DFT results

r2SCAN predicts that an O atom (bonded to 3 In; 3.81 Å from the defect) at interstitial H (charge +1; as a hydroxyl; nearest metals Zn at 2.4 Å, Ga at 2.5 Å, Zn at 2.5 Å, In at 2.9 Å and In at 3.1 Å) in amorphous InGaZnO_x (In/Ga/Zn molar ratio 3/2/1) (remark: not checked against measurements; a learned potential made the glass; without the cell's charged background, about 0.2 eV higher per unit of positive charge; with the core hole its sign may differ) has an initial-state O 1s binding energy relative to the average for oxygen in the defect-free film of -1.05 eV and an initial-state O 1s core-level binding energy shift relative to the same atom in the defect-free structure of 0.11 eV.
r2SCAN predicts that an O atom (bonded to 3 Zn; 2.99 Å from the defect) at an O vacancy (charge +2; the missing O was bonded to 1 Ga and 3 Zn; nearest metals Zn at 2.1 Å, Zn at 2.3 Å, Zn at 2.5 Å, Ga at 3.1 Å and Zn at 3.3 Å) in amorphous Ga-Zn oxide (Ga:Zn = 1:2) (remark: not checked against measurements; a learned potential made the glass; includes a lasting rearrangement of the glass; without the cell's charged background, about 0.2 eV higher per unit of positive charge; with the core hole its sign may differ) has an initial-state O 1s binding energy relative to the average for oxygen in the defect-free film of 0.03 eV and an initial-state O 1s core-level binding energy shift relative to the same atom in the defect-free structure of 0.52 eV.
r2SCAN gives an O atom (neighbours Ga at 1.87 Å (which has 5 O), Ga at 1.88 Å (5 O), In at 2.07 Å (6 O); 3.24 Å from the defect) at an O vacancy holding one H (charge +1; as H on metal; the missing O was bonded to 2 In and 1 Ga; nearest metals Ga at 1.9 Å, In at 2.7 Å, Ga at 3.0 Å, Ga at 3.2 Å and In at 3.2 Å) in a-InGaO (In:Ga = 1:2) (remark: not checked against measurements; a learned potential made the glass; without the cell's charged background, about 0.2 eV higher per unit of positive charge; with the core hole its sign may differ) an initial-state O 1s binding energy relative to the average for oxygen in the defect-free film of -1.01 eV and an initial-state O 1s core-level binding energy shift relative to the same atom in the defect-free structure of -0.45 eV.
r2SCAN gives an O atom (bonded to 1 In, 2 Ga and 1 Zn; 2.91 Å from the defect) at interstitial H (charge -1; as H on metal; nearest metals Ga at 1.6 Å, Zn at 2.4 Å, Ga at 2.8 Å, Zn at 2.9 Å and Ga at 3.0 Å) in amorphous InGaZnO_x (In/Ga/Zn molar ratio 1/4/1) (remark: not checked against measurements; a learned potential made the glass; usually not the lowest form at this charge; without the cell's charged background, about 0.2 eV higher per unit of positive charge; with the core hole its sign may differ) an initial-state O 1s binding energy relative to the average for oxygen in the defect-free film of 0.21 eV and an initial-state O 1s core-level binding energy shift relative to the same atom in the defect-free structure of -0.02 eV.
r2SCAN gives an O atom (bonded to 2 In and 1 Zn; 1.82 Å from the defect) at interstitial H (charge -1; as a hydroxyl; nearest metals Zn at 2.5 Å, Zn at 2.6 Å, Zn at 2.7 Å, In at 2.9 Å and Zn at 3.2 Å) in a-InZnO (In:Zn = 1:1) (remark: not checked against measurements; a learned potential made the glass; it may ionize in a larger cell; metals trap two of the electrons, and in HSE06 such forms are almost never as stable as charge +1; without the cell's charged background, about 0.2 eV higher per unit of positive charge; with the core hole its sign may differ) an initial-state O 1s binding energy relative to the average for oxygen in the defect-free film of 0.14 eV and an initial-state O 1s core-level binding energy shift relative to the same atom in the defect-free structure of 0.06 eV.
r2SCAN predicts that an O atom (bonded to 1 In and 2 Ga; 2.59 Å from the defect) at an O vacancy with one H 3.4 Å away (charge -1; as H on metal; the missing O was bonded to 2 Ga and 2 Zn; the metals nearest to the vacant site are Zn at 1.3 Å, Zn at 1.6 Å, Ga at 2.3 Å, In at 2.8 Å and Ga at 3.2 Å) in amorphous InGaZnO4 (cooled at 3 K/ps) (remark: not checked against measurements; a learned potential made the glass; it may ionize in a larger cell; metals trap two of the electrons, and in HSE06 such forms are almost never as stable as charge +1; without the cell's charged background, about 0.2 eV higher per unit of positive charge; with the core hole its sign may differ) has an initial-state O 1s binding energy relative to the average for oxygen in the defect-free film of -0.55 eV and an initial-state O 1s core-level binding energy shift relative to the same atom in the defect-free structure of -0.22 eV.
r2SCAN gives an O atom (of a hydroxyl; neighbours Ga at 1.92 Å (which has 5 O), Ga at 1.96 Å (3 O); H at 0.976 Å; 0.98 Å from the defect) at interstitial H (charge -1; as a hydroxyl; nearest metals Ga at 2.4 Å, Ga at 2.5 Å, Ga at 2.7 Å, Ga at 2.9 Å and Ga at 3.2 Å) in amorphous Ga2O3 (remark: not checked against measurements; a learned potential made the glass; metals trap two of the electrons; includes a lasting rearrangement of the glass; without the cell's charged background, about 0.2 eV higher per unit of positive charge; with the core hole its sign may differ) an initial-state O 1s binding energy relative to the average for oxygen in the defect-free film of 0.56 eV and an initial-state O 1s core-level binding energy shift relative to the same atom in the defect-free structure of 1.65 eV.
r2SCAN gives an O atom (bonded to 3 In and 1 Ga; to 3 In without the defect; 3.28 Å from the defect) at an O vacancy holding two H (charge +2; as one H on metal and a hydroxyl; the missing O was bonded to 1 In and 2 Ga; nearest metals Ga at 1.8 Å, Ga at 2.0 Å, In at 2.6 Å, In at 3.3 Å and In at 3.3 Å) in a-InGaO (In:Ga = 2:1) (remark: not checked against measurements; a learned potential made the glass; includes a lasting rearrangement of the glass; without the cell's charged background, about 0.2 eV higher per unit of positive charge; with the core hole its sign may differ) an initial-state O 1s binding energy relative to the average for oxygen in the defect-free film of 0.39 eV and an initial-state O 1s core-level binding energy shift relative to the same atom in the defect-free structure of 0.65 eV.
r2SCAN predicts that an O atom (bonded to 2 In and 1 Zn; 2.66 Å from the defect) at interstitial H (charge +1; as a hydroxyl; nearest metals In at 2.6 Å, In at 2.6 Å, In at 2.6 Å, In at 2.7 Å and Zn at 2.8 Å) in a-InZnO (In:Zn = 2:1) (remark: not checked against measurements; a learned potential made the glass; includes a lasting rearrangement of the glass; without the cell's charged background, about 0.2 eV higher per unit of positive charge; with the core hole its sign may differ) has an initial-state O 1s binding energy relative to the average for oxygen in the defect-free film of -0.07 eV and an initial-state O 1s core-level binding energy shift relative to the same atom in the defect-free structure of -0.01 eV.
r2SCAN predicts that an O atom (bonded to 4 In; 3.12 Å from the defect) at an O vacancy (charge 0; the missing O was bonded to 4 In; nearest metals In at 2.0 Å, In at 2.1 Å, In at 2.3 Å, In at 2.8 Å and In at 3.4 Å) in amorphous In2O3 (remark: not checked against measurements; a learned potential made the glass; the structure isn't a minimum in HSE06; it may ionize in a larger cell; with the core hole its sign may differ) has an initial-state O 1s binding energy relative to the average for oxygen in the defect-free film of 0.32 eV and an initial-state O 1s core-level binding energy shift relative to the same atom in the defect-free structure of 0.23 eV.
r2SCAN predicts that an O atom (bonded to 3 In and 1 Zn; 3.22 Å from the defect) at interstitial H (charge +1; as a hydroxyl; nearest metals Zn at 2.4 Å, In at 2.5 Å, In at 2.6 Å, In at 2.7 Å and In at 3.0 Å) in amorphous InGaZnO_x (In/Ga/Zn molar ratio 5/1/6) (remark: not checked against measurements; a learned potential made the glass; the structure isn't a minimum in HSE06; without the cell's charged background, about 0.2 eV higher per unit of positive charge; with the core hole its sign may differ) has an initial-state O 1s binding energy relative to the average for oxygen in the defect-free film of 0.15 eV and an initial-state O 1s core-level binding energy shift relative to the same atom in the defect-free structure of 0.08 eV.
r2SCAN predicts that an O atom (bonded to 1 In and 3 Zn; 3.86 Å from the defect) at an O vacancy holding one H (charge +1; as H on metal; the missing O was bonded to 2 In and 2 Zn; nearest metals Zn at 2.0 Å, In at 2.2 Å, Zn at 2.3 Å, In at 2.4 Å and In at 2.8 Å) in a-InZnO (In:Zn = 1:5) (remark: not checked against measurements; a learned potential made the glass; without the cell's charged background, about 0.2 eV higher per unit of positive charge; with the core hole its sign may differ) has an initial-state O 1s binding energy relative to the average for oxygen in the defect-free film of 0.19 eV and an initial-state O 1s core-level binding energy shift relative to the same atom in the defect-free structure of 0.11 eV.
r2SCAN predicts that an O atom (bonded to 2 Ga and 1 Zn; 2.79 Å from the defect) at interstitial H (charge -1; as a hydroxyl; nearest metals Zn at 2.5 Å, Ga at 2.5 Å, Zn at 2.5 Å, Ga at 2.7 Å and Zn at 3.0 Å) in amorphous InGaZnO_x (In/Ga/Zn molar ratio 1/3/6) (remark: not checked against measurements; a learned potential made the glass; metals trap two of the electrons, and in HSE06 such forms are almost never as stable as charge +1; includes a lasting rearrangement of the glass; without the cell's charged background, about 0.2 eV higher per unit of positive charge; with the core hole its sign may differ) has an initial-state O 1s binding energy relative to the average for oxygen in the defect-free film of -0.33 eV and an initial-state O 1s core-level binding energy shift relative to the same atom in the defect-free structure of -0.26 eV.
r2SCAN predicts that an O atom (bonded to 2 In and 1 Zn; 2.96 Å from the defect) at an O vacancy (charge 0; the missing O was bonded to 2 In, 1 Ga and 1 Zn; nearest metals Zn at 1.5 Å, Ga at 1.6 Å, In at 2.7 Å, In at 2.7 Å and Zn at 3.2 Å) in amorphous InGaZnO_x (In/Ga/Zn molar ratio 2/1/2) (remark: not checked against measurements; a learned potential made the glass; with the core hole its sign may differ) has an initial-state O 1s binding energy relative to the average for oxygen in the defect-free film of -0.41 eV and an initial-state O 1s core-level binding energy shift relative to the same atom in the defect-free structure of 0.27 eV.
r2SCAN predicts that an O atom (neighbours Ga at 1.82 Å (which has 4 O), Ga at 1.88 Å (5 O), Zn at 1.97 Å (5 O); 2.64 Å from the defect) at an O vacancy holding one H (charge -1; as H on metal; the missing O was bonded to 2 Ga and 1 Zn; nearest metals Ga at 1.7 Å, Zn at 2.0 Å, Ga at 2.5 Å, Zn at 3.0 Å and Ga at 3.1 Å) in amorphous Ga-Zn oxide (Ga:Zn = 2:1) (remark: not checked against measurements; a learned potential made the glass; metals trap two of the electrons; without the cell's charged background, about 0.2 eV higher per unit of positive charge; with the core hole its sign may differ) has an initial-state O 1s binding energy relative to the average for oxygen in the defect-free film of -0.42 eV and an initial-state O 1s core-level binding energy shift relative to the same atom in the defect-free structure of -0.84 eV.
r2SCAN gives an O atom (bonded to 3 In; to 4 In without the defect; 1.54 Å from the defect) at an O vacancy holding two H (charge +2; as one H on metal and a hydroxyl; the missing O was bonded to 2 In and 2 Zn; nearest metals In at 1.9 Å, Zn at 2.1 Å, Zn at 2.2 Å, In at 2.6 Å and Zn at 3.7 Å) in amorphous InGaZnO_x (In/Ga/Zn molar ratio 5/1/3) (remark: not checked against measurements; a learned potential made the glass; without the cell's charged background, about 0.2 eV higher per unit of positive charge; with the core hole its sign may differ) an initial-state O 1s binding energy relative to the average for oxygen in the defect-free film of 0.04 eV and an initial-state O 1s core-level binding energy shift relative to the same atom in the defect-free structure of 0.19 eV.
r2SCAN predicts that an O atom (bonded to 1 In and 2 Ga; 3.63 Å from the defect) (the higher in shift of 2 such) at an O vacancy (charge 0; the missing O was bonded to 3 Ga; nearest metals Ga at 1.4 Å, Ga at 1.6 Å, Ga at 2.8 Å, Ga at 3.2 Å and Ga at 3.4 Å) in amorphous In-Ga oxide (In:Ga = 1:5) (remark: not checked against measurements; a learned potential made the glass; with the core hole its sign may differ) has an initial-state O 1s binding energy relative to the average for oxygen in the defect-free film of -0.24 eV and an initial-state O 1s core-level binding energy shift relative to the same atom in the defect-free structure of -0.34 eV.
r2SCAN gives an O atom (bonded to 2 In and 1 Ga; to 3 In and 1 Ga without the defect; 3.18 Å from the defect) at interstitial H (charge +1; as a hydroxyl; nearest metals Zn at 2.3 Å, Zn at 2.5 Å, In at 2.6 Å, In at 2.8 Å and In at 2.8 Å) in amorphous InGaZnO_x (In/Ga/Zn molar ratio 3/1/1) (remark: not checked against measurements; a learned potential made the glass; includes a lasting rearrangement of the glass; without the cell's charged background, about 0.2 eV higher per unit of positive charge; with the core hole its sign may differ) an initial-state O 1s binding energy relative to the average for oxygen in the defect-free film of 0.19 eV and an initial-state O 1s core-level binding energy shift relative to the same atom in the defect-free structure of -0.34 eV.
r2SCAN predicts that an O atom (bonded to 1 In, 1 Ga and 1 Zn; 3.79 Å from the defect) at an O vacancy (charge +2; the missing O was bonded to 3 In and 1 Zn; nearest metals In at 2.2 Å, In at 2.4 Å, In at 2.4 Å, Zn at 2.9 Å and Ga at 3.5 Å) in amorphous InGaZnO_x (In/Ga/Zn molar ratio 2/1/1) (remark: not checked against measurements; a learned potential made the glass; includes a lasting rearrangement of the glass; without the cell's charged background, about 0.2 eV higher per unit of positive charge; with the core hole its sign may differ) has an initial-state O 1s binding energy relative to the average for oxygen in the defect-free film of -0.41 eV and an initial-state O 1s core-level binding energy shift relative to the same atom in the defect-free structure of 0.08 eV.
r2SCAN predicts that an O atom (of a hydroxyl; neighbours In at 2.14 Å (which has 5 O), In at 2.30 Å (5 O), In at 2.34 Å (5 O); H at 0.991 Å; 0.99 Å from the defect) at an O vacancy holding two H (charge +2; as one H on metal and a hydroxyl; the missing O was bonded to 4 In; nearest metals In at 2.1 Å, In at 2.3 Å, In at 2.5 Å, In at 2.6 Å and Ga at 3.3 Å) in amorphous InGaZnO_x (In/Ga/Zn molar ratio 4/1/1) (remark: not checked against measurements; a learned potential made the glass; without the cell's charged background, about 0.2 eV higher per unit of positive charge; with the core hole its sign may differ) has an initial-state O 1s binding energy relative to the average for oxygen in the defect-free film of 1.09 eV and an initial-state O 1s core-level binding energy shift relative to the same atom in the defect-free structure of 1.37 eV.
r2SCAN predicts that an O atom (bonded to 4 In; to 3 In without the defect; 3.65 Å from the defect) at an O vacancy with one H 3.2 Å away (charge -1; as H on metal; the missing O was bonded to 4 In; the metals nearest to the vacant site are In at 1.8 Å, In at 1.8 Å, In at 2.4 Å, In at 3.8 Å and In at 3.8 Å) in a-InGaO (In:Ga = 3:1) (remark: not checked against measurements; a learned potential made the glass; metals trap two of the electrons, and in HSE06 such forms are almost never as stable as charge +1; without the cell's charged background, about 0.2 eV higher per unit of positive charge; with the core hole its sign may differ) has an initial-state O 1s binding energy relative to the average for oxygen in the defect-free film of 0.07 eV and an initial-state O 1s core-level binding energy shift relative to the same atom in the defect-free structure of 0.19 eV.
r2SCAN gives an O atom (bonded to 4 In; 2.84 Å from the defect) at an O vacancy holding one H (charge +1; as H on metal; the missing O was bonded to 1 In, 1 Ga and 1 Zn; nearest metals Zn at 1.9 Å, In at 2.2 Å, In at 3.0 Å, Zn at 3.1 Å and Zn at 3.1 Å) in amorphous In-Ga-Zn oxide (In:Ga:Zn = 2:1:3) (remark: not checked against measurements; a learned potential made the glass; includes a lasting rearrangement of the glass; without the cell's charged background, about 0.2 eV higher per unit of positive charge; with the core hole its sign may differ) an initial-state O 1s binding energy relative to the average for oxygen in the defect-free film of 0.12 eV and an initial-state O 1s core-level binding energy shift relative to the same atom in the defect-free structure of 0.10 eV.
r2SCAN predicts that an O atom (bonded to 2 In and 2 Zn; 3.52 Å from the defect) at an O vacancy (charge +2; the missing O was bonded to 4 Zn; nearest metals Zn at 2.0 Å, Zn at 2.4 Å, Zn at 2.8 Å, Zn at 2.8 Å and Zn at 3.1 Å) in a-InZnO (In:Zn = 1:2) (remark: not checked against measurements; a learned potential made the glass; includes a lasting rearrangement of the glass; without the cell's charged background, about 0.2 eV higher per unit of positive charge; with the core hole its sign may differ) has an initial-state O 1s binding energy relative to the average for oxygen in the defect-free film of 0.32 eV and an initial-state O 1s core-level binding energy shift relative to the same atom in the defect-free structure of 0.32 eV.
r2SCAN predicts that an O atom (bonded to 2 Ga and 2 Zn; 2.67 Å from the defect) at interstitial H (charge -1; as H on metal; nearest metals In at 1.9 Å, Ga at 1.9 Å, Zn at 2.0 Å, Ga at 3.1 Å and Ga at 3.3 Å) in amorphous InGaZnO_x (In/Ga/Zn molar ratio 1/3/2) (remark: not checked against measurements; a learned potential made the glass; usually not the lowest form at this charge; without the cell's charged background, about 0.2 eV higher per unit of positive charge; with the core hole its sign may differ) has an initial-state O 1s binding energy relative to the average for oxygen in the defect-free film of 0.29 eV and an initial-state O 1s core-level binding energy shift relative to the same atom in the defect-free structure of -0.28 eV.
r2SCAN predicts that an O atom (bonded to 4 Zn; 2.78 Å from the defect) at interstitial H (charge +1; as a hydroxyl; nearest metals Zn at 2.3 Å, Zn at 2.5 Å, Zn at 2.5 Å, Zn at 2.6 Å and Zn at 2.7 Å) in a-GaZnO (Ga:Zn = 1:5) (remark: not checked against measurements; a learned potential made the glass; without the cell's charged background, about 0.2 eV higher per unit of positive charge; with the core hole its sign may differ) has an initial-state O 1s binding energy relative to the average for oxygen in the defect-free film of -0.26 eV and an initial-state O 1s core-level binding energy shift relative to the same atom in the defect-free structure of 0.17 eV.
r2SCAN predicts that an O atom (bonded to 2 Ga and 1 Zn; to 1 Ga and 2 Zn without the defect; 3.74 Å from the defect) at interstitial H (charge -1; as a hydroxyl; nearest metals Zn at 2.4 Å, Ga at 2.5 Å, Ga at 2.6 Å, Zn at 2.7 Å and Ga at 3.0 Å) in a-GaZnO (Ga:Zn = 1:1) (remark: not checked against measurements; a learned potential made the glass; metals trap two of the electrons; includes a lasting rearrangement of the glass; without the cell's charged background, about 0.2 eV higher per unit of positive charge; with the core hole its sign may differ) has an initial-state O 1s binding energy relative to the average for oxygen in the defect-free film of -0.47 eV and an initial-state O 1s core-level binding energy shift relative to the same atom in the defect-free structure of -0.29 eV.
r2SCAN gives an O atom (bonded to 1 Ga and 2 Zn; 3.32 Å from the defect) at an O vacancy holding two H (charge 0; as two H on metals; the missing O was bonded to 2 Ga and 1 Zn; nearest metals Zn at 1.7 Å, Ga at 1.9 Å, Ga at 2.1 Å, Ga at 3.1 Å and Zn at 3.3 Å) in amorphous InGaZnO_x (In/Ga/Zn molar ratio 1/2/1) (remark: not checked against measurements; a learned potential made the glass; with the core hole its sign may differ) an initial-state O 1s binding energy relative to the average for oxygen in the defect-free film of -0.29 eV and an initial-state O 1s core-level binding energy shift relative to the same atom in the defect-free structure of 0.13 eV.
r2SCAN predicts that an O atom (bonded to 3 In and 1 Zn; to 2 In and 1 Zn without the defect; 3.15 Å from the defect) at interstitial H (charge -1; as H on metal; nearest metals In at 2.0 Å, In at 2.0 Å, Ga at 2.6 Å, Zn at 3.2 Å and In at 3.3 Å) in amorphous In-Ga-Zn oxide (In:Ga:Zn = 2:3:1) (remark: not checked against measurements; a learned potential made the glass; usually not the lowest form at this charge; without the cell's charged background, about 0.2 eV higher per unit of positive charge; with the core hole its sign may differ) has an initial-state O 1s binding energy relative to the average for oxygen in the defect-free film of 0.24 eV and an initial-state O 1s core-level binding energy shift relative to the same atom in the defect-free structure of -0.07 eV.
r2SCAN gives an O atom (bonded to 3 In and 1 Zn; 3.82 Å from the defect) at interstitial H (charge +1; as a hydroxyl; nearest metals Zn at 2.5 Å, In at 2.6 Å, In at 2.7 Å, In at 2.9 Å and In at 3.1 Å) in a-InZnO (In:Zn = 5:1) (remark: not checked against measurements; a learned potential made the glass; without the cell's charged background, about 0.2 eV higher per unit of positive charge; with the core hole its sign may differ) an initial-state O 1s binding energy relative to the average for oxygen in the defect-free film of 0.32 eV and an initial-state O 1s core-level binding energy shift relative to the same atom in the defect-free structure of 0.02 eV.
r2SCAN predicts that an O atom (bonded to 3 In and 1 Zn; 3.77 Å from the defect) at interstitial H (charge -1; as a hydroxyl; nearest metals Zn at 2.5 Å, Zn at 2.6 Å, Zn at 2.6 Å, Zn at 2.6 Å and In at 2.7 Å) in amorphous InGaZnO_x (In/Ga/Zn molar ratio 1/1/2) (remark: not checked against measurements; a learned potential made the glass; it may ionize in a larger cell; metals trap two of the electrons, and in HSE06 such forms are almost never as stable as charge +1; includes a lasting rearrangement of the glass; without the cell's charged background, about 0.2 eV higher per unit of positive charge; with the core hole its sign may differ) has an initial-state O 1s binding energy relative to the average for oxygen in the defect-free film of -0.34 eV and an initial-state O 1s core-level binding energy shift relative to the same atom in the defect-free structure of -0.22 eV.
r2SCAN predicts that an O atom (bonded to 3 Ga; 3.81 Å from the defect) at an O vacancy (charge +2; the missing O was bonded to 3 Ga; nearest metals Ga at 2.3 Å, Ga at 2.3 Å, Ga at 2.9 Å, Ga at 3.0 Å and Zn at 3.3 Å) in a-GaZnO (Ga:Zn = 5:1) (remark: not checked against measurements; a learned potential made the glass; includes a lasting rearrangement of the glass; without the cell's charged background, about 0.2 eV higher per unit of positive charge; with the core hole its sign may differ) has an initial-state O 1s binding energy relative to the average for oxygen in the defect-free film of -0.04 eV and an initial-state O 1s core-level binding energy shift relative to the same atom in the defect-free structure of -0.03 eV.